4H-SiC(000$\bar{1}$) with one H per top C atom, after an uptake of 4.1 HF nm⁻², reaction HF(g) → HF(surface, split or whole), simulation cell with a 0.98 nm² cross-section parallel to the surface / RPBE//r2SCAN+rVV10 (remark: r2SCAN+rVV10 missed its lab check on metals; a rebuilt layer, which a real surface needn't reach; on the hexagonally stacked one of this polytype's two terraces) / mean reaction energy (from zero up to this coverage) -0.78 eV / mean reaction energy (from 3.1 per nm² up to this coverage) -0.52 eV
amorphous indium-zinc oxide (1:3 In:Zn), O atom (bonded to 2 In and 2 Zn; 3.47 Å from the defect) at an O vacancy (charge 0; the missing O was bonded to 3 In and 1 Zn; nearest metals In at 1.8 Å, In at 2.0 Å, Zn at 2.5 Å, In at 2.7 Å and In at 3.5 Å) / DFT-r2SCAN (remark: not checked against measurements; a learned potential made the glass; it may ionize in a larger cell; with the core hole its sign may differ) / initial-state O 1s binding-energy shift (relative to its element's mean in the defect-free film) 0.01 eV / initial-state O 1s binding-energy shift (relative to the same atom without the defect) -0.04 eV
ZB indium(III) phosphide, silicon replacing phosphorus (Si$_\text{P}$), charge 0, spin 1/2, about Cs symmetry, nucleus: P with 4 In at 2.56 to 2.59 Å, 4.14 Å from the atom with the most spin, mean of 2 alike / DFT-HSE06 (remark: sensitive to the k-mesh) / net spin on the atom (in its Voronoi cell) 0.058 electrons / net s spin on the atom (in its PAW sphere) 0.002 electrons / net p spin on the atom (in its PAW sphere) 0.034 electrons
clean cubic TaN(100) in a distorted geometry, surface Ta atom (bonded to 5 N and H, and to C of the adsorbate; 0.6 Å below the adsorbate-free surface's top heavy atom; one of 2 alike) beside intact adsorbed AlEt3, adsorbed at an areal density of 0.65/nm² / r2SCAN on r2SCAN+rVV10 geometries (remark: the thin slab distorts; the surface is metastable, as it has a lower form) / Bader charge of Ta (ground state) 1.72 e / Bader charge of Ta (with the core hole, counting its charge) 1.21 e
MnCl$_{2}$(10$\bar{1}$4) slab, reaction Mn* + 2 Cl* + C2H6(g) → Mn vacancy + MnCl(C2H5)(g) + HCl(g) at a top Mn atom (originally bonded to 5 Cl), simulation cell with a 1.58 nm² cross-section parallel to the surface / RPBE//r2SCAN+rVV10 (remark: r2SCAN+rVV10 missed its lab check on which materials etch) / overall reaction energy per atom removed 3.19 eV
cubic Ir (iridium) [Fm$\bar{3}$m], cadmium impurity atoms dissolved / optB86b-vdW on r2SCAN geometries (remark: the same calculation in r2SCAN missed its lab check on differences between solutes) / equilibrium activation energy of diffusion by vacancies, from its most stable site 4.02 eV
reaction N2H4* → 2 NH2* on Ru(0001) precovered with 2.9 tmm per nm², 1.02 nm² cell, tmm: trimethylenemethane / harmonic transition-state theory on rev-vdW-DF2 (remark: this method missed its lab check on clean surfaces' barriers; any barrier to entering the layer is left out) / log10 of the reaction probability per collision from the gas (300 °C, if the layer doesn't block it) -2.2
the gas-phase ligand exchange TaHCl4 + SiH4 → TaH2Cl3 + SiH3Cl / CCSD(T)//ωB97X-D3(BJ) (remark: not checked against measurements; its basis overbinds saddles with such heavy atoms, so the barrier is probably too low) / activation enthalpy at 298 K (from separated reactants, singlet path) 86.4 kJ/mol
cubic Al$_{4}$AsSb$_{3}$ [P$\bar{4}$3m], manganese replacing aluminum (Mn$_\text{Al}$), alloy with ordered site occupancies / r2SCAN+rVV10 / unpaired electrons (charge 0) 4 / unpaired electrons (charge -1) 5 / local moment on the Mn atom (charge 0, in its PAW sphere) 4.10 μB / local moment on the Mn atom (charge -1, in its PAW sphere) 4.27 μB
am-In$_{2}$O$_{3}$, O atom (bonded to 4 In; 3.93 Å from the defect) at interstitial H (charge -1; as a hydroxyl; nearest metals In at 2.6 Å, In at 2.7 Å, In at 2.7 Å, In at 2.7 Å and In at 2.9 Å) / HSE06 on r2SCAN geometries (remark: such values missed their lab check; a learned potential made the glass; it may ionize in a larger cell; metals trap two of the electrons, and in HSE06 such forms are almost never as stable as charge +1) / quadrupole coupling C_Q of ¹⁷O 2.66 MHz
amorphous Ga-Zn oxide (Ga:Zn = 2:1), Ga atom (bonded to 4 O; 3.82 Å from the defect) at an O vacancy (charge +2; the missing O was bonded to 3 Ga; nearest metals Ga at 1.7 Å, Ga at 1.9 Å, Ga at 2.5 Å, Ga at 3.3 Å and Zn at 3.3 Å) / HSE06 on r2SCAN geometries (remark: such values missed their lab check; a learned potential made the glass; includes a lasting rearrangement of the glass) / quadrupole coupling C_Q of ⁷¹Ga 20.7 MHz
2-atom tin cluster adsorbed on the α-cristobalite SiO$_{2}$(101) surface bearing 2.4 trimethylsiloxy and 2.4 OH groups per nm², most stable isomer lying flat on the surface / r2SCAN+rVV10 / shortest Sn-Sn distance within the cluster 2.76 Å / shortest distance to a surface H atom 3.08 Å / net Bader charge on the cluster 0.06 e / net Hirshfeld spin moment on the cluster 1.8 μB / adhesion energy against the free cluster frozen in this shape (positive if bound) 0.32 eV
ferroelectric orthorhombic (Pca2_1) Hf$_{0.5}$Zr$_{0.5}$O$_{2}$(111) sandwiched between short-circuited Pt(111) electrodes, 6 cation planes thick, ordered alloy, fcc Pt strained to fit the film, abrupt single-domain model, polarization counted from cubic fluorite, with 1/2 N added for each outermost cation at its top interface, polarized away from the top interface / LDA on r2SCAN+rVV10 geometries (remark: the same calculation in HSE06 missed its lab check; an electrode reconstructed) / electron barrier (interface that the polarization points away from) 2.46 eV / electron barrier (interface that the polarization points toward) 2.06 eV / hole barrier (interface that the polarization points away from) 1.47 eV / hole barrier (interface that the polarization points toward) 1.87 eV
parallel bilayer of CdI2-type ZnBr2 on GaSe in AbbA BcA stacking, sites labeled bottom to top, uppercase for anions and lowercase for cations, strained to the same lattice parameter / optB86b-vdW (remark: not checked against measurements) / electrostatic potential step (vacuum above minus below) 65.3 mV / interlayer shear mode of rigid layers 13.2 cm-1 / interlayer breathing mode of rigid layers 26.8 cm-1
an O vacancy near the interface of SiO2 on the polar faces of Al0.25Ga0.75N, 2.7 Å into the amorphous SiO2 from interface 2, the N face, (000-1), of Al0.25Ga0.75N against SiO2, at a site bonded to 2 Si, Fermi level at the VBM of Al0.25Ga0.75N, against O2 molecules / HISS (remark: one site in one model; not converged with the cell's size; not checked against measurements) / formation energy (charge +1) 3.01 eV
Al on Si's site with added H near the interface of nitrided SiO2 on 4H-SiC(11-20), Δz = 2.1 Å into 4H-SiC from interface 1 / DFT-r2SCAN (remark: one site in one model; its depth differs with its charge; not checked against measurements) / binding energy (positive if bound) relative to interstitial H 6.8 Å into the 4H-SiC (Fermi level at the VBM of 4H-SiC) 2.77 eV / binding energy (positive if bound) relative to interstitial H 6.8 Å into the 4H-SiC (Fermi level at mid-gap of 4H-SiC) 2.86 eV / binding energy (positive if bound) relative to interstitial H 6.8 Å into the 4H-SiC (Fermi level at the CBM of 4H-SiC) 0.42 eV
near-interface As vacancy at Al$_{2}$O$_{3}$ on cation-terminated In$_{0.5}$Ga$_{0.5}$As(001), 4.9 Å into the In0.5Ga0.5As from interface 1, the upper cation-terminated (001) face of In0.5Ga0.5As against Al2O3, at a site bonded to 2 Ga + 2 In, Fermi level at the VBM of In0.5Ga0.5As, against grey As / HISS (remark: one site in one model; not converged with the cell's size; not checked against measurements) / formation energy (charge +3) 2.48 eV / formation energy (charge +2) 2.68 eV
single Ti interstitial in amorphous SiOₓ, x = 1.5, charge state q = +1, lowest-energy site per supercell, averaged over supercells / DFT-r2SCAN (remark: the glass is a bond-switching model; charge or spin leaves the guest in some cells) / net spin moment 2 μB
bare TiN(100), surface Ti atom (bonded to 5 N, and to N of the adsorbate; level with the adsorbate-free surface's top heavy atom) beside the adsorbed product of the step SiH3(NSi2H6) → SiH3* + NSi2H6*, coverage 0.86 per nm² / r2SCAN ΔSCF on r2SCAN+rVV10 geometries (remark: its lab check passed, but had no case like this; the program warned about the relaxation's electronic state; the product may have lower forms) / core-level Ti 2p3/2 binding-energy shift (relative to the substrate's own line) 0.17 eV / initial-state part of the Ti 2p3/2 shift (relative to the substrate's own line) 0.27 eV / final-state (screening) part of the Ti 2p3/2 shift (relative to the substrate's own line) -0.10 eV
periclase (magnesia), niobium replacing magnesium (Nb$_\text{Mg}$), spin state with total moment 1 μB for defect charge +2 and 2 μB for defect charge +1 / DFT-r2SCAN (remark: this method missed its lab check) / transition level above valence band (+2/+1) 2.88 eV / transition level below conduction band (+2/+1) 2.81 eV
GaN (0001) bearing three Cl atoms for each four Ga atoms of the top layer, one impact of a neutral 15 eV Ar atom, along the normal, straight-in line passing 1.42 Å from Cl (z = +1.8 Å) and 0.16 Å from Ga (z = −0.1 Å), z from the top, slab at 0 K / RPBE on r2SCAN geometries (remark: not checked against measurements; one trajectory, not a mean; too near zero to tell its sign) / lasting energy change (of the relaxed slab and whatever left it, at rest, over the untouched slab and the free projectile) -0.04 eV
amorphous oxide with a metal composition of In:Ga:Zn = 3:1:1, 14 Zn atoms, pristine, quenched model 5 / DFT-r2SCAN (remark: such values missed their lab check; a learned potential made the glass) / mean size of the quadrupole coupling C_Q of ⁶⁷Zn (over all) 24.7 MHz / mean size of the quadrupole coupling C_Q of ⁶⁷Zn (over the 12 bonded to 4 O) 20.2 MHz
three-Ga-backed N dangling-bond trap near the Al$_{2}$SiO$_{5}$-on-GaN(0001) interface, 1.1 Å into the GaN from interface 2, the N face, (000-1), of GaN against Al2SiO5, total charge 0, reaction: N• + H2 → N-H + H / DFT-HSE06 (remark: one path at one site in one model; not checked against measurements) / reaction energy from separated reactants to separated products -0.32 eV
amorphous gallium-zinc oxide (5:1 Ga:Zn), H atom (neighbours Ga at 1.55 Å (which has 3 O), Ga at 2.13 Å (3 O); nearest O at 2.69 and 2.76 Å) at an O vacancy holding one H (charge -1; as H on metal; the missing O was bonded to 3 Ga; nearest metals Ga at 1.6 Å, Ga at 2.1 Å, Ga at 2.2 Å, Zn at 3.2 Å and Ga at 3.6 Å) / DFT-r2SCAN (remark: such values missed their lab check, which had only other elements; a learned potential made the glass; metals trap two of the electrons) / quadrupole coupling C_Q of ²H 0.084 MHz / field-gradient asymmetry η 0.10